DFT results

Within HSE, Ga2Ge2O7 (P2_1/c) is found to have a calculated minimum vertical gap between the valence and conduction bands of 4.55 eV.
Zn2GeSe4 (I-42m) was studied in HSE, where its calculated minimum vertical gap between the valence and conduction bands equals 2.53 eV and its calculated electronic band gap Eg with SOC included equals 2.40 eV.
Sn4CaTe5 (I4/mmm) was studied in HSE, where its calculated minimum vertical gap between the valence and conduction bands equals 0.53 eV and its calculated electronic band gap Eg with SOC included equals 0.32 eV.
Within HSE, YNa2RbI6 (C2) is found to have a calculated minimum vertical gap between the valence and conduction bands of 4.34 eV and a calculated electronic band gap Eg with SOC included of 3.91 eV.
Within HSE, In2Ca2Se5 (P-3m1) is found to have a calculated minimum vertical gap between the valence and conduction bands of 1.02 eV.
3R-ZrCl2 (R3m) was studied in HSE06+D3, where its calculated minimum vertical gap between the valence and conduction bands equals 2.09 eV, its calculated electronic band gap Eg with SOC included equals 1.35 eV, its density ρ equals 4.41 g/cm^3 and its energy relative to competing phases equals -111 meV/atom.
Cd5Te4S (I-4) was studied in HSE, where its calculated minimum vertical gap between the valence and conduction bands equals 1.58 eV.
Within r²SCAN, InRbO (C2/m) is found to have a calculated minimum vertical gap between the valence and conduction bands of 1.60 eV.